First-principles data

Crystal & System & Method & Remark & Result \\
\hline
a-GaZnO (Ga:Zn = 1:1) & Ga atom (bonded to 4 O; 3.72 Å from the defect) at interstitial H (charge -1; as H on metal; nearest metals Zn at 1.7 Å, Ga at 1.8 Å, Zn at 3.1 Å, Zn at 3.2 Å and Ga at 3.2 Å) & LAK on r²SCAN geometries & such values missed their lab check; a learned potential made the glass; usually not the lowest form at this charge & ⁷¹Ga C_Q 27.2 MHz \\
amorphous Ga-Zn oxide (Ga:Zn = 5:1) & Ga atom (bonded to 5 O; to 4 O without the defect; 3.70 Å from the defect) at an O vacancy (charge +2; the missing O was bonded to 2 Ga and 1 Zn; nearest metals Zn at 2.2 Å, Ga at 2.4 Å, Ga at 2.9 Å, Zn at 3.3 Å and Ga at 3.3 Å) & r2SCAN & such values missed their lab check; a learned potential made the glass; includes a lasting rearrangement of the glass & ⁷¹Ga C_Q 11.5 MHz; η (EFG) 0.76 \\